According to HISS, Hf_Si near the interface of amorphous SiO2 capped with orthorhombic Hf0.5Zr0.5O2(100) (z = 2.1 Å into a-SiO2 (z = 0 at interface 2), bonding neighbors: 4 O) (remark: one site in one model; shallow levels aren't counted; includes a wider rearrangement of the stack; a more oxidized form may be more stable; its depth differs with its charge) has a stable charge with the Fermi level at the VBM of orthorhombic Hf0.5Zr0.5O2 of 4 e and a stable charge with the Fermi level at the CBM of orthorhombic Hf0.5Zr0.5O2 of 0.00 e. At the hybrid DFT (HSE06) level, interstitial H near the interface of orthorhombic Hf0.5Zr0.5O2(100) on amorphous Al2O3 (0.2 Å into the orthorhombic Hf0.5Zr0.5O2 from interface 2, bonded to 1 O at charge +1, bonded to 1 Al at charge -1) (remark: one site in one model; shallow levels aren't counted; its depth differs with its charge) shows a stable charge with the Fermi level at the VBM of orthorhombic Hf0.5Zr0.5O2 of 1 e and a stable charge with the Fermi level at the CBM of orthorhombic Hf0.5Zr0.5O2 of -1 e.